Computed values

When NbV2MoS6 (space group R3) is calculated with PW91, the density of states within about 0.2 eV of the Fermi level is 0.587 states/eV per atom, the spin polarisation near the Fermi level is 15.52 % and the largest spin moment on one atom is 0.901 μB.

We ran LDA on HfNbTi2O8 (space group Cmm2) and found that its largest spin moment on one atom is 0.000 μB.

When an atomically thin sheet of TaWS4 (+1.5% biaxial strain in its plane) is calculated with PBEsol, the work function is 5.92 eV.

We ran PET-OMat-S (machine-learned potential) on beta′-NbRu and found that its elastic constant C44 is 48.41 GPa, its Poisson's ratio (Hill average) is 0.399, its longitudinal speed of sound in a polycrystal is 5.386 km/s, its transverse speed of sound in a polycrystal is 2.210 km/s and its elastic Debye temperature is 294.9 K.

We ran SevenNet-0 (machine-learned potential) on Mn3Fe3Ni2 (space group P4mm) and found that its bulk modulus is 265 GPa.

Experimentally, V (Im-3m) has a shear modulus of 46.7 GPa (A2), a Young's modulus of 131 GPa (bcc, 298 K), a C11 of 228.7 GPa (cubic, single crystal, 300 K) and a C12 of 119 GPa (single crystal, 300 K). When V (space group Im-3m) is calculated with PBE, the density of states within about 0.2 eV of the Fermi level is 1.786 states/eV per atom, the mean Fermi velocity is 3.898 10⁵ m/s, the shear modulus (Hill average) is 44.12 GPa, the Young's modulus (Hill average) is 122.8 GPa, the elastic constant C11 is 279.9 GPa and the elastic constant C12 is 145.0 GPa.

We ran PBE on Ba2ZrPbO6 (space group Fm-3m) and found that its electron effective mass is 0.37 electron masses.

When AlVRe2 (space group F-43m) (+3% uniaxial strain along [001]) is calculated with PBE (remark: doubtful: it includes the strain energy of another functional's geometry), the energy relative to the unstrained cell is 1.343 meV/atom.

When W3MoSe6Te2 (space group Pmm2) is calculated with PET-OMat-S+D3(BJ) (machine-learned potential), the volume is 21.2 Å³ per atom.

We ran GFN1-xTB (tight binding) on W2Mo2S7Se (space group P3m1) (-0.5% biaxial strain in the (0001) plane) and found that its theoretical smallest direct gap is 1.333 eV.

In experiments on unstrained Cu2O (cuprite, Pn-3m), the band gap is 2.06 eV. We ran GW (G0W0 from PBE) on cuprite (cuprous oxide) (+6.75% shear strain between [001] and [110]) and found that its theoretical band gap is 1.19 eV.

When SrSn2As2 (space group R-3m) is calculated with PBE, the theoretical band gap is 0.00 eV.

We ran r²SCAN on SnSi3O8 (space group C2/m) and found that its electron effective mass is 0.39 electron masses.

We ran PBEsol on In2GaSb3 (space group P3m1) (+1% biaxial strain in the (0001) plane) and found that its energy relative to the unstrained cell is 1.741 meV/atom and its mean in-plane stress, positive in tension is 0.872 GPa.

We ran PET-OMat-S (machine-learned potential) on klockmannite CuSe (space group P63/mmc) (+2.4% uniaxial strain along [0001]) and found that its energy relative to the unstrained cell is 3.906 meV/atom and its uniaxial stress, positive in tension is 2.525 GPa.

When GeSn2N4 (space group P21/m) is calculated with PBEsol, the lattice constant a is 8.523 Å, the lattice constant b is 3.309 Å, the lattice constant c is 8.610 Å, the density is 5.727 g/cm³, the mean distance to the nearest neighbour is 1.923 Å and the β of the conventional cell is 119.1 °.